Calculated properties

## PdSnSe3, sheet
HSE06 results
work function: 5.18 eV

## Mn₂Fe₅Co(100) surface (space group No. 107), 5.9 Å film
PBEsol results
work function: 4.99 eV

## Ga₂TeS, neutral Ga antisite on the S site (Ga_{S}) in a sheet, 48-atom cell
HSE06 results
remark: doubtful
work function: 5.14 eV

## TiZnGa, (11-20) film, about 8 Å thick, with Pb for the outermost Ga
PBEsol results
work function: 4.32 eV